second intermediate of the SiH(OH)2–GeH3 cluster (modelling SiGe) during aqueous cleavage of its Si–Ge bond by OH⁻ with N(CH3)4⁺, 3 further explicit waters, etchant at 1 mol/L, its parts already together, associative path; at this point: with the bond broken and a new group on the center / ωB97M-V/SMD//B3LYP-D4 / net atomic charge of the silicon centre from intrinsic atomic orbitals: 1.67 e / IAO atomic charge on the departing Ge atom: -0.38 e
second intermediate (Int2) in aqueous HF2⁻ cleavage of the Si-Si bond in the Si(OH)3-SiH2F silicon cluster model, 3 further explicit waters, etchant at 1 mol/L, associative path; at this point: with the bond broken and a new group on the center / ωB97M-V/SMD//B3LYP-D4 / net atomic charge of the silicon centre from intrinsic atomic orbitals: 1.98 e / IAO atomic charge on the departing Si atom: 0.25 e / Wiberg bond index of the newly formed Si–F bond: 0.61